r2SCAN+rVV10 gives NpOCl [R-3m, #166] a conduction-band effective mass of 1.70 m₀.
r2SCAN+rVV10 predicts that PdC10N2H10Cl6 [P-1] has a conduction-band effective mass of 4.20 m₀.
r2SCAN+U gives Nd2Mo2O7 [I41/a, #88] a conduction-band effective mass of 1.70 m₀.
r²SCAN predicts that CaAgF5 [P-1, #2] has a conduction-band effective mass of 4.20 m₀.